Simulation summary

amorphous In-Ga-O with In:Ga = 2:1, 10 non-hydroxyl O atoms (those within 4 Å of the defect) at interstitial H (charge -1; as a hydroxyl; nearest metals In at 2.6 Å, In at 2.6 Å, In at 2.6 Å, Ga at 2.8 Å and In at 2.9 Å) | DFT (r2SCAN) (remark: not checked against measurements; a learned potential made the glass; it may ionize in a larger cell; metals trap two of the electrons, and in HSE06 such forms are almost never as stable as charge +1; without the cell's charged background, about 0.2 eV higher per unit of positive charge) | mean O 1s binding energy shift in the initial-state approximation, relative to the same atoms without the defect: -0.38 eV
a 4-atom Sn cluster on α-cristobalite SiO2(101) with 2.4 OSiMe3 and 2.4 OH per nm², lowest form found, unreacted with the surface | DFT-PBEsol (remark: the same calculation in r2SCAN+rVV10 missed its lab check) | binding energy relative to separate adsorbed clusters of 2 and 2 atoms (positive if bound): 3.92 eV
Ta at an Ni site in a-Ni50Ta50, mean value over the sites sampled | RPBE on r²SCAN geometries (remark: the same calculation in r2SCAN missed its lab check; a learned potential made the glass; some hops end in hardly any well; only 1 site gave a value; sites were chosen for an easy hop of the host's atom) | excess activation energy of vacancy-mediated hopping over Ni's own (hop barrier difference less vacancy binding): 0.71 eV
surface-fluorinated (-111)-oriented monoclinic HfO2 (fluorine areal density 18.3 nm⁻²), N atom (bonded to 3 C, and to Hf of the surface) of intact adsorbed NMe3, surface coverage 0.76 nm⁻² | r²SCAN ΔSCF on r²SCAN+rVV10 geometries (remark: not checked against measurements; the surface is metastable, as it has a lower form; a bond of the surface opens) | core-level N 1s binding-energy shift (relative to N bonded to 3 C in gaseous NMe3): 1.92 eV | initial-state part of the N 1s shift (relative to N bonded to 3 C in gaseous NMe3): 3.51 eV | final-state (screening) part of the N 1s shift (relative to N bonded to 3 C in gaseous NMe3): -1.59 eV
interstitial Cl in amorphous In-Ga oxide (In:Ga = 1:5), at a site where it rests at charge -1 as a chloride ion, with Cl bonded to In at 2.52 Å, Ga at 2.66 Å, Fermi level at the conduction band minimum, against ½Cl2 | hybrid DFT (HSE06) (remark: a learned potential made the glass; not checked against measurements; one site in one model; includes a lasting rearrangement of the glass) | formation energy of the defect in the -1 charge state: -1.00 eV
amorphous 10:1:1 indium-gallium-zinc oxide, O atom (bonded to 4 In at 2.25 to 2.40 Å), quenched structure 6, no defects | LAK on r²SCAN geometries (remark: such values missed their lab check; a learned potential made the glass) | ¹⁷O QCC (C_Q): -2.88 MHz
substitutionally Ti-doped Zn2SnO4 (P4122) (12.5% of Zn sites, 3.1×10²¹ cm⁻³), charge-neutral periodic doping, site bonded to 6 oxygen atoms, cell fixed to the undoped r2SCAN lattice, no spin-orbit interaction | TASK on r²SCAN geometries (remark: the same calculation in HSE06 missed its lab check; dopant states pin the Fermi level, so the carrier count is an estimate) | Moss–Burstein shift from rigid-band filling of the pure host to the same electron concentration: 1.518 eV | rigid-band conductivity effective mass of the pure host at the same free-electron density: 0.548 mₑ | unscreened intraband plasma energy ħω_p of the dopant-free host with the Fermi level rigidly shifted to the same electron density: 2.33 eV
N on O's site near the interface of amorphous Al2O3 on amorphous InGa3Zn2O8, 6.3 Å into the amorphous InGa3Zn2O8 from interface 1, at a site bonded to 1 Ga + 2 In + 1 Zn | TASK (remark: one site in one model; includes a wider rearrangement of the stack; not converged with the cell's size; an unsure charge correction; its depth differs with its charge; the same calculation in HSE06 missed its lab check) | effective Hubbard correlation energy U of the defect at charge +2: -0.32 eV
SiH2I2(ads) → SiHI2(ads) + H(ads) on MoSi2(112) (tetragonal, Si termination, Cl precoverage 8.1 nm⁻²), supercell area of 1.24 nm² | r²SCAN+rVV10//rev-vdW-DF2 (remark: the same calculation in rev-vdW-DF2 missed its lab check on clean surfaces' barriers; the surface itself rearranges; the layer has a lower arrangement that the search missed; the layer rearranges into a higher form than its reference, and a lower one may exist; may include a further rebuilding of the surface) | forward barrier Ea,fwd, referenced to the adsorbed reactant: 2.38 eV
alpha-quartz germania, germanium vacancy adjacent to a hafnium-on-germanium substitution, charge 0, atom: Hf with 5 O at 1.94 to 2.74 Å, part of the defect | PBEsol ΔSCF on r²SCAN geometries (remark: such values missed their lab check, which had only other elements; the frozen core may make Hf's shifts 10 to 20% too large) | ΔEB(Hf 4f) relative to Hf_Ge (q = 0): 0.34 eV
hafnon (hafnium silicate), oxygen vacancy adjacent to a lanthanum-on-hafnium substitution, charge -2, spin 1/2, about Cs symmetry, nucleus: La with 7 O at 2.32 to 2.62 Å, part of the defect, 3.41 Å from the atom with the most spin | r²SCAN on HSE06 geometries | Voronoi spin population of the atom: 0.177 electrons
rock-salt magnesium oxide, hafnium-on-magnesium substitution, spin state with total moment 0 μB for defect charge +2 and 1 μB for defect charge +1 | DD-r²SCAN (remark: such values missed their lab check) | photoluminescence linewidth at 0 K for recombination of a valence-band hole with the defect in charge state +1: 0.78 eV
hexagonal Ru (ruthenium) [P63/mmc, hexagonal], free-standing (10-10) slab, 1.17 nm thick,, 10-atomic-layer film at 300 K, current flow parallel to [1-210], two Ru-terminated surfaces with a first interlayer distance of 0.78 Å as cleaved, 8.7 H adatoms per nm² in an ordered array on the upper one | PBEsol on rescaled r²SCAN geometries (remark: not checked against measurements; functionals differ widely on its moments) | Sharvin conductance per unit width: 19.1 G₀/nm | Sharvin conductance per unit cross section GSh/A: 1.27 ×10¹⁵ S/m² | ballistic conductance per unit area normalised by its bulk value: 0.865 | conductivity normalised by its bulk value at the same constant τ: 0.595 | percentage of ballistic conductance carried by majority-spin electrons: 50 % | ballistic conductance relative to the clean film along the same crystal direction: 0.909
the reaction Ir(C2H4)2(acac)* + O* → Ir(C2H4)2* + CH3C(O)2CHC(CH3)O* on Ir(100), acac: acetylacetonate | r²SCAN+rVV10//rev-vdW-DF2 (remark: this method puts whole depositions too far uphill; a bond is so stretched that an adsorbate may be little more than its pieces) | reaction energy for separately adsorbed reactants and products: -0.94 eV
amorphous 2:1:3 indium-gallium-zinc oxide, O atom (bonded to 2 Ga and 1 Zn; 3.10 Å from the defect) at interstitial H (charge +1; as a hydroxyl; nearest metals Zn at 2.4 Å, Zn at 2.5 Å, Zn at 2.6 Å, Ga at 2.9 Å and Zn at 3.2 Å) | HSE06 on r²SCAN geometries (remark: such values missed their lab check; a learned potential made the glass; includes a lasting rearrangement of the glass) | ¹⁷O QCC (C_Q): 4.74 MHz
amorphous Ru45Al30C25 (a-Ru45Al30C25), quenched from the melt | DFT-PBEsol (remark: some light atoms bonded to each other; a learned potential made the glass) | typical C–C nearest-neighbor distance: 2.89 Å | C-to-closest-Al separation (typ.): 2.23 Å | C-to-closest-Ru separation (typ.): 2.00 Å | typical Al–Al nearest-neighbor distance: 2.73 Å | Al-to-closest-Ru separation (typ.): 2.49 Å | typical Ru–Ru nearest-neighbor distance: 2.70 Å
bare anatase TiO2(101), ordered monolayer of the thiol C7H8S (R-SH → RS* + H*, R = benzyl, H* on a surface anion), 5.17 molecules per nm², 2 per cell | rev-vdW-DF2 (remark: this kind of calculation missed its lab check; such changes were mostly too negative; protons moved, so the layer isn't quite the equation's product) | surface-dipole contribution to the work function change on coating (vacuum-level step, no band bending): -1.22 eV
diamond cubic silicon, substitutional antimony impurity adjacent to a substitutional platinum impurity, charge 0, spin 1/2, about Cs symmetry, nucleus: Si with 1 Pt at 2.30 Å and 3 Si at 2.32 to 2.41 Å, 2.3 Å from the atom with the most spin, mean of 2 alike | DD-PBE0 on HSE06 geometries (remark: rough, as it's sensitive to the k-mesh; the isotropic part lacks core polarization) | isotropic part of the ²⁹Si hyperfine tensor: -11.1 MHz | axial component b of the ²⁹Si hyperfine tensor (A∥ = a + 2b): -4.35 MHz
Si2N2O [Cmc21], Al on Si's site next to Al on Si's site, in its lowest form at each charge | HSEsol (remark: not checked against measurements) | relaxation volume in charge state 0: 12.8 Å³
amorphous In-Ga-Zn oxide (In:Ga:Zn = 1:4:1), O atom (bonded to 2 In and 2 Zn; 2.68 Å from the defect) at interstitial H (charge -1; as a hydroxyl; nearest metals Ga at 2.4 Å, In at 2.4 Å, Ga at 2.5 Å, Zn at 2.6 Å and Ga at 2.7 Å) | LAK on r²SCAN geometries (remark: such values missed their lab check; a learned potential made the glass; metals trap two of the electrons, and in HSE06 such forms are almost never as stable as charge +1) | ¹⁷O QCC (C_Q): 1.91 MHz
rupture of the Si–N linkage of SiF3–N(SiH3)2 (a molecular model of silicon nitride) on reaction with the F⁻ ion in water, 4 added explicit waters, c(etchant) = 1 mol/L, along the associative path | ωB97M-V/SMD//B3LYP-D4 (remark: this method missed its lab check) | electronic energy of TS4 (Si–N bond cleavage) relative to the separated reactants: -111.2 kJ/mol | electronic energy of the post-reactive complex measured from the reactants at infinite separation: -128.7 kJ/mol
one additional O atom incorporated in an amorphous Ni50Zr50 matrix, one supercell, lowest-energy site, neighbors Zr 2.25, Zr 2.26, Zr 2.27, Zr 2.34, Zr 2.34, Zr 2.39 Å, no zero-point energy | DFT (r2SCAN) (remark: not checked against measurements; a site's energy may be too low, if the glass itself settled; a most stable site has a host atom moved to another place, and a lower one may have been missed; a learned potential made the glass) | dissolution energy per atom from gaseous triplet O2 at the most stable site: -5.33 eV
amorphous 3:2:1 indium-gallium-zinc oxide, In atom (bonded to 5 O; 3.17 Å from the defect) at an O vacancy holding two H (charge 0; as two H on metals; the missing O was bonded to 1 In, 1 Ga and 1 Zn; nearest metals Ga at 1.8 Å, Zn at 1.9 Å, In at 2.2 Å, Ga at 3.2 Å and Ga at 3.5 Å) | DFT (r2SCAN) (remark: such values missed their lab check, which had only other elements; a learned potential made the glass) | QCC C_Q for In-115: -245 MHz | quadrupolar asymmetry: 0.75
cubic Ge (germanium) [Fd-3m, cubic], interstitial Ge at the perfect screw dislocation, Burgers vector 1/2⟨110⟩, line along ⟨110⟩, core structure: glide set, reconstructed with a double period, one defect per 16.1 Å of line | HSE06 on r²SCAN geometries (remark: the same calculation in r2SCAN missed its lab check in Si; an electronic state is unsure; the clean core has a lower form) | binding energy to the dislocation in charge state 0 (positive = attractive): 2.49 eV